Simulation summary

crystal, space group, case, method, remark, ionization potential (IP) [eV]
Sc3InGaN5(010) slab, "Imm2, No. 44", 9.0 Å film, MS0, -, 4.08
InAl4PAs4, Cm, "(010) surface, 8.1 Å film", DFT-PBEsol, -, 5.37
americium oxychloride(100) slab, "P4/nmm, No. 129", 3.9 Å film, hybrid DFT (HSE06), -, 6.15
RbAg2Cl3, -, "(010) film, about 8 Å thick (on the ordered crystal's own axes), with Au for the outermost Ag", DFT (LDA), -, 5.34
CsAgCl2, -, "(001)-oriented slab, about 11 Å thick", DFT-PBEsol, -, 5.45
Cd4ZnS4Te(11-20) slab, "R3m, No. 160", 4.1 Å film, vdW-DF-cx, -, 5.90
GeBi2S2Te2, R3m, "sheet, 1 layer", DFT (LDA), doubtful, 4.93
Ca2WO5, C2, "(001) surface, 21.5 Å film", BEEF-vdW, -, 5.63
ScAlN2(11-20) slab, "P3m1, No. 156", 6.6 Å film, DFT (r2SCAN), -, 4.73
GaAl2PSb2(100) slab, "Imm2, No. 44", 10.5 Å film, hybrid DFT (HSE06), -, 5.45
Ag2CdSiSSe3, Cm, "(010) surface, 4.1 Å film", DFT-PBEsol, -, 5.50
Pb4SSe2Te(11-20) slab, "R3m, No. 160", 6.5 Å film, DFT-PBEsol, -, 4.56
Rb2Li2PbO4(010) slab, "C2/m, No. 12", 3.4 Å film, DFT (LDA), -, 4.15
cubic potassium hexafluorogermanate(110) slab, -, 5.8 Å film, r²SCAN+D3(BJ), -, 9.06
MgBe2N2, P-3m1, "(10-11) surface, 11.4 Å film", hybrid DFT (HSE06), -, 4.63
perovskite calcium metaplumbate(001) slab, -, 11.3 Å film, DFT (r2SCAN), -, 6.24
ZrTi3Se8, -, "neutral Zr-on-Ti antisite defect in a sheet, 36-atom cell", SCAN+rVV10, -, 5.49
Ag2GeS3(100) slab, "Imm2, No. 44", 3.8 Å film, WC, -, 5.49
CuC4NH3I, P-1, "sheet, 2 layers", r²SCAN+D3(BJ), -, 4.41
Bi2Te2Se, P21/m, "(010) surface, 6.5 Å film", HSE12s, doubtful: the cell's symmetry or starting geometry may have kept it from a lower structure, 5.42
TaN, I41md, "(110) surface, 5.1 Å film", MS0, -, 3.22
CdSn2I6, "C2/m, No. 12", "two-dimensional structure, 2 layers", TASK, -, 5.95
InBiTe2, R-3m, "(11-20) surface, 4.5 Å film", vdW-DF-cx, -, 4.55
cadmium polonide(110) slab, "F-43m, No. 216", 7.1 Å film, TASK, -, 5.07